DFT results

MACE-MPA-0 (machine-learned potential) predicts that InAl<sub>3</sub>As<sub>2</sub>Sb<sub>2</sub> (P3m1) (remark: without LO-TO splitting) has a highest-frequency Γ mode without LO–TO splitting of 313 cm^-1. MACE-MPA-0 (machine-learned potential) predicts that LaPtGa2 (Cmcm) (remark: without LO-TO splitting) has a highest-frequency Γ mode without LO–TO splitting of 194 cm^-1.